Simulation summary

[PBEsol on r2SCAN+rVV10 geometries] Fe replacing Al at the 180° (11-20) DW in wurtzite-phase AlN, the armchair inversion boundary, charge 0, one defect per 107 Å² of wall (remark: not checked against measurements): defect binding energy at the domain wall, where positive values favor binding = 0.013 eV, energy difference between the two domains (absolute value) = 0.000 eV
[RPBE on rescaled r2SCAN geometries] ruthenium (P6₃/mmc, #194), C–vacancy complex, C next to 5 Ru, including the vacancy's formation, C taken from CH4 with release of H2 (remark: not checked against measurements): heat of solution without zero-point correction = 4.69 eV, dissolution energy with r2SCAN zero-point correction = 4.15 eV
[RPBE//rev-vdW-DF2] H* + SiCH₃* → Si* + CH₄* on Ir(111) (remark: not checked against measurements): energy change of the surface reaction, each species adsorbed on its own = 0.80 eV
[r2SCAN] iridium in place of an ruthenium atom in amorphous Ru₇₂B₂₈, mean over sites (remark: a learned potential made the glass): net atomic charge of Ir from Bader analysis = -0.43 e, Bader atomic volume of Ir = 15.4 Å^3, local magnetic moment of Ir = 0.0 μB, separation of the iridium atom from its closest neighbor = 2.16 Å
[PBEsol ΔSCF on r2SCAN+rVV10 geometries] hydroxyl-terminated α-Al₂O₃(0001) at a bridging OH coverage of 15.3 nm⁻², Al atom (in AlHO; bonded to O, and to 3 O of the surface) of the adsorbed product of the step (O)2AlMe* + H2O → (O)2Al(OH)* + CH4 (earlier: AlMe3 monomer binds at O-H and loses Me as CH4, then the grafted group loses Me as CH4 to another O-H), coverage 0.73 per nm² (remark: its lab check passed, but had no case like this; the product may have lower forms): Al 2p3/2 chemical shift referenced to the substrate's own Al 2p3/2 line = 0.35 eV
[r2SCAN with HSE06 band edges] alpha-Si3N4 (P31c), Pt on Si's site, on the 6c site with 4 N neighbours at a mean 1.74 Å, with the pure elements as reservoirs (remark: not checked against measurements): formation energy with the Fermi level at midgap = 8.02 eV, thermodynamically stable charge state at EF = E_VBM + Eg/2 = -1 e
[r2SCAN+rVV10] bare GaN (10-10) substrate, surface Ga atom (bonded to 3 N, and to N of the adsorbate; 0.1 Å above the adsorbate-free surface's top heavy atom) beside the adsorbed product of the step SiMe3(NMe2) → SiMe3* + NMe2*, coverage 1.01 per nm² (remark: the product may have lower forms): length of the shortest gallium–nitrogen bond = 1.95 Å, longest Ga-N bond distance = 2.02 Å, length of the Ga-N bond to the adsorbed species = 1.87 Å
[PBE0-D3(BJ)//ωB97X-D3(BJ)] the gas-phase ion-pair formation e⁻ + BCl(NH2) → B(NH2)⁺ + Cl⁻ + e⁻ (remark: not checked against measurements): thermochemical threshold at 0 K = 9.28 eV
[LAK + Landauer transport] asymmetric 43.2° grain boundary (5 -8 4)/(-10 -2 1) (Σ35) in fluorite AuAl2 (remark: the same calculation in r2SCAN missed its lab check on pure metals' clean boundaries): RA = 1.15 fΩ m², R̄ (incident from (5 -8 4) grain) = 46.1 %, R̄ (incident from (-10 -2 1) grain) = 45.9 %, G/A (Landauer) = 0.3984 ×10¹⁵ S/m²
[one-shot HSE06 on r2SCAN+rVV10 orbitals and geometries] unsupported 6-cation-layer HfO₂ (100) slab cleaved from the antipolar Pbca phase, indexed on a 10.0 × 5.2 × 5.0 Å cell, with 2 × (O replaced by 2 F) on each face per 26 Å² cell (remark: not checked against measurements; the k-mesh can miss a band edge): E_vac − E_CBM(bulk) averaged over both faces = 2.47 eV
[r2SCAN ΔSCF] glassy InGaZnO₄, Zn atom (neighbours O at 1.91, 1.98, 1.98 and 2.09 Å; nearest metal Zn at 2.98 Å; 2.79 Å from the defect) at interstitial H (charge +1; as a hydroxyl; nearest metals In at 2.4 Å, In at 2.7 Å, Zn at 2.8 Å, Ga at 2.8 Å and In at 2.9 Å) (remark: not checked against measurements; a learned potential made the glass; without the cell's charged background, about 0.2 eV higher per unit of positive charge): XPS chemical shift ΔEb of the Zn 2p level relative to its mean in the defect-free film = 0.17 eV
[HSE06-D3(BJ)//r2SCAN+rVV10] Ge(100)(2×1) with two H atoms per dimer (one on each Ge), etch step (*Ge)2(*GeH)GeH + HF(g) → (*Ge)(*GeH)GeHF + *GeH (HF breaking the Ge-Ge back bond), 1.28 nm² cell (remark: r2SCAN+rVV10 missed its lab check on barriers): Ea (from the adsorbed state) = 1.85 eV, saddle-point energy relative to the separated-reactant asymptote = 1.65 eV, reverse activation energy = 1.12 eV
[r2SCAN+rVV10 with HSE06 band edges + a hydrogenic model with r2SCAN's band mass] 2H-MoSe2 (P63/mmc), interstitial Al (remark: a lower state may be missing): E(+/0) - E_VBM = 1.34 eV, E_CBM - E(+/0) = 0.05 eV
[r2SCAN+rVV10] hydroxylated bixbyite-type In₂O₃(111) (3.4 bridging OH nm⁻²), band of the bend of OH bonded to two In (3 modes per cell), 1.8 nm² cell (remark: such values missed their lab check in r2SCAN+rVV10): minimum harmonic wavenumber among the band's modes = 752 cm⁻¹, harmonic wavenumber of the highest mode in the band = 760 cm⁻¹
[rev-vdW-DF2//r2SCAN+rVV10] α-cristobalite SiO2(101) with 4.9 single silanols per nm², reaction O-InMe2* + H2O → O-InMe(OH)* + CH4 (co-reactant's ligand exchange; following O-H* + InMe3 → O-InMe2* + CH4; the grafted In is bonded to one O and one OH of the surface), 1.63 nm² cell (remark: not checked against measurements): precursor-state adsorption energy before reaction (negative = bound) = -0.70 eV, reaction energy after desorption of the gaseous product, relative to the separated reactants = -0.88 eV, E_rxn with the gaseous product still adsorbed, relative to the separated reactants = -1.04 eV, desorption energy of the gaseous product = 0.16 eV
[r2SCAN+rVV10//rev-vdW-DF2] (CH3)3CN adsorbed on W(110) (remark: the same calculation in rev-vdW-DF2 missed its lab check): formation energy referenced to gas-phase CH₄, NH₃ and H₂ = 0.69 eV
[RPBE] Al grown pseudomorphically on Mg(0001) (remark: the same calculation in r2SCAN+rVV10 missed its lab check on wetting): film growth energy per atom for ML 1 with unstrained bulk metal as the reference (negative sign = wetting) = 0.38 eV, formation energy per atom of monolayer 2 relative to the unstrained bulk metal = 0.12 eV, formation energy per atom of monolayer 3 relative to the unstrained bulk metal = 0.10 eV, Δγ for the first monolayer, bulk-metal reference = 0.67 J/m^2, −E_ads per atom for the first monolayer, relative to free atoms (positive = bound) = 2.78 eV, burial energy per atom of the first monolayer, below the substrate's top layer = -0.22 eV
[PBEsol with a finer k-mesh on r2SCAN+rVV10 geometries] Mo/o-Hf₀.₅Zr₀.₅O₂/Mo stack in short circuit ((001)-oriented Pca2_1 film, (110)-oriented metal), 8 cation planes thick, ordered alloy, bcc Mo strained to fit the film, abrupt single-domain model, polarization counted from cubic fluorite, with 1/6 O removed for each outermost cation at its top interface, polarized away from the top interface (remark: the same calculation in HSE06 missed its lab check): Φn (P pointing away from the interface) = 1.42 eV, EC − EF at the interface that the polarisation points towards = 1.21 eV, Φp (P pointing away from the interface) = 2.62 eV, hole Schottky barrier height with polarization pointing toward the interface = 2.83 eV
[RPBE//r2SCAN+rVV10] H-terminated Si(001)-(2×1) except at the reaction site, reaction SiH3Cl(g) → SiH3* + Cl* (dissociative adsorption) at the two atoms of one dimer (bare Ge and bare Ge), 2.36 nm² cell (remark: not checked against measurements): precursor-state adsorption energy before reaction (negative = bound) = 0.05 eV, energy of reaction, from isolated reactants to product = -0.98 eV
[B2GP-PLYP-D3(BJ)//ωB97X-D3(BJ)] gaseous Ga(NEt2)3, name: tris(diethylamido)gallium (remark: not checked against measurements): adiabatic ionization energy (AIE) = 6.90 eV, electron affinity (adiabatic) = -0.05 eV, first VDE of the corresponding monoanion = 1.03 eV
[r2SCAN+rVV10] H-covered Si(001)-2×1, strained by −3.0% in its plane, reaction SiH4(g) + H* → SiH3* + H2(g) (exchange with a surface group; the molecule's Si atom gives one of its own H atoms to the leaving group, and takes the surface's) at a surface Si atom, 2.22 nm² cell: zero-point energy correction to the activation energy from the adsorbed state = -0.12 eV, change in the transition-state energy on including ZPE, versus separated reactants = -0.09 eV, change in the pre-reaction adsorption energy on including ZPE = 0.03 eV, ΔE_ZPE of the overall reaction, from separated reactants to separated products = -0.10 eV
[r2SCAN+rVV10//rev-vdW-DF2] the reaction CH2CH* → CH2C* + H* on Mo(321) (remark: the same calculation in rev-vdW-DF2 missed its lab check): activation energy from the adsorbed reactant = 0.41 eV
[rev-vdW-DF2] the reaction SiFCH3* → CH3* + SiF* on Si-terminated NiSi2(111) (remark: this method missed its lab check): activation energy from the adsorbed reactant = 1.23 eV
[ωB97X-D3(BJ)] gaseous RuCl2Br2⁺, doublet, cation of: dibromodichlororuthenium: Hirshfeld charge of the ruthenium atom = 0.57 e, Hirshfeld partial charge on each chlorine atom = 0.07 e, Hirshfeld partial charge on each bromine atom = 0.15 e, Hirshfeld spin population on the Ru atom = 0.59, unpaired spin population on each chlorine from Hirshfeld analysis = 0.09, unpaired spin population on each bromine from Hirshfeld analysis = 0.11
[r2SCAN with HSE06 band edges] sinoite (disilicon dinitride oxide), Ru interstitial (remark: a lower state may be missing): E_ZPL (hole capture, initial charge 0) = 3.44 eV, lattice reorganization energy λ (h⁺ capture, initial q = 0) = 2.13 eV, average phonon energy for hole capture in charge state 0 = 48 meV, classical barrier for nonradiative hole capture in charge state 0 = 0.20 eV, 300 K emission peak width (FWHM) for capture of a VBM hole by the 0 charge state = 0.88 eV
[HSE06-D3(BJ)//r2SCAN+rVV10] clean Si(001)-(2×1) with one subsurface C atom just below the reaction site, reaction BH3(g) → BH2* + H* (dissociative adsorption) at the two atoms of one dimer (bare Si and bare Si), 2.36 nm² cell (remark: r2SCAN+rVV10 missed its lab check on barriers): Ea from the adsorbed state = 0.18 eV, ΔETS with reactants at infinite separation as reference = -2.23 eV, reverse activation energy = 0.07 eV
[LDA on r2SCAN+rVV10 geometries] 6-cation-layer unsupported (001) slab of anatase TiO₂ (space group I41/amd), bare (remark: not checked against measurements): surface energy γ (mean of both faces) = 1.33 J/m^2, absolute vacuum-level difference between the two surfaces = 0.00 eV
[r2SCAN+rVV10] unsupported (001) nanosheet comprising 6 cationic layers of orthorhombic Pca21-ZrO₂, polar axis c, bare, faces named by its polarization as cut (remark: not checked against measurements; the film left that phase as it relaxed, and what it became depends on the search): interlayer spacing between cation layers 1 and 2 (numbered from the positively polarized surface) = 2.738 Å, interlayer spacing between cation layers 2 and 3 (numbered from the positively polarized surface) = 2.619 Å, interlayer spacing between cation layers 3 and 4 (numbered from the positively polarized surface) = 2.647 Å, interlayer spacing between cation layers 4 and 5 (numbered from the positively polarized surface) = 2.597 Å, interlayer spacing between cation layers 5 and 6 (numbered from the positively polarized surface) = 2.740 Å
[HSE06] Si3N4 on the polar faces of Al0.25Ga0.75N, Si atom (bonded to 4 N at 1.71 to 1.77 Å; 5.1 Å into the amorphous Si3N4 from the interface at the N face (000-1) of Al0.25Ga0.75N) in a stack (remark: one small model of the interface): ground-state IAO charge of Si = 1.49 e
[transition-state theory with Eckart tunneling on ωB97M-V//ωB97X-D3(BJ)] gas-phase reaction HfI4 + C6H5OH → Hf(OC6H5)I3 + HI, second reactant: a molecular model of a phenolic hydroxyl; surface modeled: an oxidised carbon mask, or a resist (remark: not checked against measurements): common logarithm of the high-pressure limiting rate coefficient in cm³ molecule⁻¹ s⁻¹ at 100 °C = -15.8, common logarithm of the high-pressure limiting rate coefficient in cm³ molecule⁻¹ s⁻¹ at 200 °C = -15.6, common logarithm of the high-pressure limiting rate coefficient in cm³ molecule⁻¹ s⁻¹ at 300 °C = -15.4, common logarithm of the high-pressure limiting rate coefficient in cm³ molecule⁻¹ s⁻¹ at 400 °C = -15.2
[transition-state theory on r2SCAN-D4//PBE0-D3(BJ)] gas-phase reaction RhCp(C2H4)2 + NH3 → Rh(NH2)(C2H4)2 + CpH (remark: not checked against measurements; the saddle lies below the separated products; the barrier from the reactants' complex may be much higher): log10 of the effective first-order rate constant in s⁻¹ for 100 Pa of coreactant at 200 °C = -13.9, log10 of the effective first-order rate constant in s⁻¹ for 100 Pa of coreactant at 300 °C = -11.2, log10 of the effective first-order rate constant in s⁻¹ for 100 Pa of coreactant at 400 °C = -9.2
[r2SCAN-D4//ωB97X-D3(BJ)] gaseous RuH2Cl⁺, quintet, rearranged, cation of: chlorodihydridoruthenium (remark: the singlet is spin-contaminated, so the true gap may differ much; a ground state's spin is unsure): electronic energy of the S = 0 state relative to the S = 2 state = 0.48 eV